Computed values

Crystal	Case	Functional	Remark	Result
P + Pb system (two neutral atoms in free space)	lowest electronic state found, head-on collision, vs. center-of-mass energy	scalar-relativistic MP2	not checked against measurements	distance of closest approach (at 300 eV) 0.846 Å; distance of closest approach (at 1000 eV) 0.604 Å
β-Si3N4(0001) with 6.0 NH2/nm² and 6.0 NH/nm²	band of the bend of NH bonded to two Si (the lower in wavenumber of 2 such; one mode per cell) at the reacting site before the step N-H* + Hf(NMe2)4 → N-Hf(NMe2)3* + HNMe2, 1.5 nm² per periodic cell	rev-vdW-DF2	not checked against measurements	infrared intensity (per cell, field normal to the surface) 1.8 km/mol
gas-phase protolytic ligand exchange between Rh(CH2CHCH2)3 and (CH3)2NNH2 forming Rh(CH3N(CH3)NH)(CH2CHCH2)2 and CH3CHCH2	-	ωB97X-D3(BJ)	-	Rh-N distance (new bond in the first product) 2.05 Å; Rh-N Mayer bond order (new bond in the first product) 1.10; Hirshfeld charge on the Rh in the first product 0.38 e; H-C distance (new bond in the second product) 1.10 Å; H-C Mayer bond order (new bond in the second product) 0.96
polar orthorhombic (Pca21) ZrO2 with Ba on 3.12% of the cation sites and compensating vacancies on 1.56% of the O sites	(111) film at +2% biaxial strain, one quasi-random Zr31BaO63 cell, single domain, axis 1 the long one and 3 along the polarization as counted from fluorite	r2SCAN+rVV10	not checked against measurements	piezoelectric constant d33,f of a clamped film (along its normal) -1.57 pm/V
H-covered Si0.75Ge0.25(001)-2×1, coherently strained to Si (−1.0% in-plane strain)	reaction H(g) + H* → H2(g) (abstraction by a radical) at a surface Si atom, in-plane supercell area 2.36 nm²	r2SCAN+rVV10	not checked against measurements; one random arrangement of the alloy	reaction energy (from the separated reactants to the separated products) -1.16 eV; reaction energy (from the separated reactants to the adsorbed products, before desorption) -1.18 eV; desorption energy of the gaseous product 0.02 eV
gas-phase dissociation 2-C4F6 → CF3CC + CF3	parent molecule: hexafluoro-2-butyne	PBE0-D3(BJ)//ωB97X-D3(BJ)	not checked against measurements	bond dissociation energy at 0 K 5.28 eV
Sc-doped monoclinic ZrO2 (P21/c) with Sc on 6.25% of cation sites and charge-compensating vacancies on 1.56% of O sites	unstressed, disorder represented by a single Zr30Sc2O63 quasirandom cell	r2SCAN+rVV10	-	mean Bader charge of Sc 2.11 e; mean Bader charge of Zr 2.68 e; mean Bader charge of O -1.34 e
Si(100)-(2×1), with one H on each dimer atom	etch step (*Si)SiBr3 + HBr(g) → *SiH + SiBr4(g) (HBr breaking the last Si-Si back bond; once the site has reacted with 2 HBr), 1.18 nm² cell	r2SCAN+rVV10	-	zero-point correction to the activation barrier (from the adsorbed state) -0.05 eV; zero-point correction to the transition-state energy (relative to the separated reactants) -0.03 eV; zero-point correction to the adsorption energy before reaction 0.02 eV
gas-phase dissociation SnMe2(NMe2)⁺ → SnMe2⁺ + NMe2	-	ωB97M-V//ωB97X-D3(BJ)	not checked against measurements	dissociation energy at 0 K 3.19 eV
C_Se in free-standing monolayer 2H-WSe2 under 2% biaxial tensile strain	-	HSE06	such sites, shapes and spins missed their lab check	net spin moment (charge 0) 0.0 μB; distance from the C atom to its nearest neighbour, W (charge 0) 2.04 Å; Bader charge of the C atom (charge 0) -1.09 e; net spin moment (charge -1) 1 μB; distance from the C atom to its nearest neighbour, W (charge -1) 2.04 Å; Bader charge of the C atom (charge -1) -1.15 e
the aqueous cleavage of the Y-O bond of YCl2(H2O)-OY(OH)2(H2O) (a cluster model of Y2O3) by HF	3 further explicit waters, etchant at 1 mol/L, a path on which the metal first binds the new group	B3LYP-D4/C-PCM	this method missed its lab check; the metal has fewer neighbors than in many solids, so may react far more easily than its film; the metal may hold too few waters; ωB97M-V's barriers on metals are below measured ones; forms with a further bridge, which can be much lower, were left out	Gibbs energy rise at 25 °C (between the two points that set ωB97M-V's barrier) 39.0 kJ/mol
amorphous InGaZnO4 of low density (5.53 g/cm³)	Ga atom (bonded to 5 O; 3.72 Å from the defect) at interstitial H (charge -1; as H on metal; nearest metals Zn at 1.6 Å, Zn at 1.7 Å, In at 2.3 Å, Ga at 3.3 Å and Zn at 3.5 Å)	HSE06 on r2SCAN geometries	such values missed their lab check; a learned potential made the glass; usually not the lowest form at this charge	quadrupole coupling C_Q of ⁷¹Ga -20.3 MHz